orthorhombic BaAu intermetallic (space group Cmcm); PBE; density 8.06 g/cm³; cohesive energy 3.21 eV/atom; states at Fermi level 0.73 per eV per atom
PbTiO4 (space group P21212); r²SCAN; net magnetic moment 0.0 μB per atom
H3CO–Si(NH)–Si(O)–OCH3 dimer with one O atom inserted into the dimer bond; VASP (PBE, half hole); N 1s shift -1.65 eV; Si 2p shift of the right atom 2.05 eV
tetragonal lutetium platinum telluride (LuPtTe) (space group P4/nmm); r2SCAN+rVV10; formation energy -1.2 eV per atom